Simulation summary

## MgWO$_{4}$ (space group Cmcm)
PBEsol results
speed of sound (shear waves, polycrystal): 2.681 km s⁻¹
Debye temperature (elastic): 373.2 K

## ordered PtS$_{1.75}$Te$_{0.25}$ (space group R3m), same cell size and shape as Mo$_{4}$S$_{7}$Te
HSE06 results
calculated min. direct gap: 1.090 eV

## Zn$_{2}$ZrO$_{4}$ (space group Pbam)
r2SCAN results
mass density: 5.735 g cm⁻³
avg. NN distance r$_{NN}$: 1.964 angstrom
a-axis lattice constant: 5.214 angstrom
lattice parameter b: 9.674 angstrom
unit-cell parameter c: 3.283 angstrom
average distance from the Zr site to its 6 nearest neighbors: 2.116 angstrom

## Lu$_{2}$Sc$_{2}$S$_{3}$O$_{4}$ (space group Amm2)
HSE06 results
maximum zone-centre phonon frequency ω$_{max}$ of the modelled cell: 577.4 1/cm
mixing enthalpy with respect to Amm2 Lu$_{4}$S$_{3}$O$_{4}$ and Amm2 Sc$_{4}$S$_{3}$O$_{4}$: -0.599 meV atom⁻¹